Calculated properties

Task: estimate the HISS result for an O vacancy with added N near the interface of amorphous SiO2 on amorphous InGaZnO4 (2.2 Å into the amorphous InGaZnO4 from interface 1) (remark: one site in one model; shallow levels aren't counted; a nearby site is lower; a lower state of another sort isn't counted; includes a wider rearrangement of the stack).
Answer: thermodynamically stable charge state with E_F at the valence band maximum of amorphous InGaZnO4 4 e and stable defect charge for the Fermi level at the bottom of the conduction band of amorphous InGaZnO4 -1 e

Task: estimate the HSE06 hybrid DFT result for V_O + S near the interface of a-Al2O3 on a-InGaZnO4 (2.4 Å deep in a-InGaZnO4, measured from interface 1) (remark: one site in one model; shallow levels aren't counted; includes a wider rearrangement of the stack).
Answer: thermodynamically stable charge state with E_F at the valence band maximum of amorphous InGaZnO4 4 e and stable defect charge for the Fermi level at the bottom of the conduction band of amorphous InGaZnO4 0.00 e